First-principles data

We ran SevenNet-0 (machine-learned potential) on AlPO4 (#4) and found that its E − E(P3221) is -5.78 meV per atom.
When low cristobalite (SiO2) is calculated with r2SCAN, the E − E(P3221) is 6.28 meV per atom.
We ran PBE on Se (#221) (remark: doubtful: it includes the strain energy of another functional's geometry) and found that its E − E(P3221) is 163.5 meV per atom.
We ran PBE on beta-HgS (#216) (remark: doubtful: it includes the strain energy of another functional's geometry) and found that its E − E(P3221) is -25.31 meV per atom.
When β-quartz GeO2 is calculated with SevenNet-l3i5 (machine-learned potential), the E − E(P3221) is 57.85 meV per atom.
When rocksalt HgTe (#225) is calculated with PET-MAD-S 1.6 (machine-learned potential), the E − E(P3221) is 108.6 meV per atom.